At the GGA-PBEsol level, monoclinic Sr-Mg-Al-In compound Sr2MgAlIn2 (space group Cm) (+2.25% uniaxial strain parallel to [010]) shows a volume per atom of 28.3 A^3/atom.

According to GGA-PBEsol, L12 Mn3Ge (space group Pm-3m) (+2% biaxial strain in the (001) plane) has a volume per atom of 11.7 A^3/atom.

According to r2SCAN+SOC, cubic La-In compound LaIn2 (space group Fd-3m) has a volume per atom of 27.2 A^3/atom.

According to GGA-PBEsol, orthorhombic AlBN2 (space group Pmn21) has a volume per atom of 8.0 A^3/atom.

At the PET-OMAD-S (machine-learned potential) level, La4Pt2Zn3Ag3 (space group Fmm2) (remark: doubtful: it relaxed to a cell whose proportions differ from the given one's by over 8%) shows a volume per atom of 22.2 A^3/atom.

According to GGA-PBEsol, rhombohedral rhodium aluminum sulfide (RhAl3S6) (space group R-3) has a volume per atom of 17.2 A^3/atom.

According to TM, Ga4PAs2Sb (space group I-4) has a volume per atom of 23.2 A^3/atom.

At the LDA level, tetragonal Al3P2As (space group I-4m2) shows a volume per atom of 20.8 A^3/atom.

At the r²SCAN level, orthorhombic Ni-Ag compound NiAg3 (space group Pmmm) shows a volume per atom of 15.5 A^3/atom.

At the BLYP level, orthorhombic lead silicide (Pb3Si) (space group Pmma) shows a volume per atom of 40.6 A^3/atom.

According to PET-OMAD-S (machine-learned potential), hexagonal cesium sodium yttrium selenide (CsNaY2Se4) (space group P-6m2) has a volume per atom of 28.1 A^3/atom.

At the r²SCAN level, rhombohedral thallium yttrium sulfide (TlYS2) (space group R3m) shows a volume per atom of 26.4 A^3/atom.

According to MS2, tetragonal Ag-Pt compound AgPt (space group P4/mmm) (superlattice, 1/1 stacking) has a volume per atom of 15.7 A^3/atom.

At the PBEsol+U level, tetragonal copper indium gallium selenide (Cu2InGaSe4) (space group I-4) shows a volume per atom of 22.8 A^3/atom.

According to GGA-PBEsol, In3GaBNP4 (space group Cm) has a volume per atom of 18.9 A^3/atom.

At the WC level, cubic magnesium thallium nitride (Mg6Tl2N) (space group Fm-3m) shows a volume per atom of 19.6 A^3/atom.